We ran HSE06 on Cl on O's site in a stack of amorphous HfO2 between TiN(001) electrodes (2.4 Å from the electrode's outer plane at interface 1, at a site bonded to 2 Hf + 1 Ti, 8.6×10¹³ per cm²) (remark: one site in one model; includes a wider rearrangement of the stack; only its sign was checked against measurements) and found that its electron injection barrier shift (positive = EWF increase) is -0.11 eV.

When Nb on Hf's site in a stack of amorphous HfO2 and amorphous SiO2 between TiN(001) electrodes with 1.7 more O per nm² (2.6 Å from the electrode's outer plane at interface 1 (with the amorphous HfO2), at a site bonded to 1 N + 6 O, 8.6×10¹³ per cm²) is calculated with r²SCAN (remark: one site in one model; only its sign was checked against measurements), the electron injection barrier shift (positive = EWF increase) is 0.01 eV.